Hf(C6H5O2)(OH)(H2O)5²⁺ (aq), dodecahedral, singlet, ligand bound by 1 phenolic O and 1 phenolic OH, protonated at coordinated phenolic O; ligand, in any protonation state: catecholate | B3LYP-D4/C-PCM with no outer waters | bond length from Hf to the ligand's phenolic O 2.064 Å | bond length from Hf to the ligand's phenolic OH 2.333 Å | hafnium–hydroxide bond length 2.004 Å | shortest Hf–OH2 bond length 2.278 Å | maximum Hf–O(water) bond length 2.363 Å